First-principles data

Q: What does WC give for SrCdTi2N4 in P4mm (remark: doubtful: it includes the strain energy of another functional's geometry)?
A: The formation energy per atom is -1.32 eV atom⁻¹.

Q: What does DFT-r2SCAN give for Sr2CdGeN in P21/m?
A: The volume is 25.0 Å³ per atom.